Formula, Space group, System, Functional, Net moment [μB/atom]
MoNbTi2O8, C2/m, biaxially strained by -3% in the (010) plane, DFT-PBEsol, 0.19
V3Al2B, P4132, -, DFT-PBE, 0.00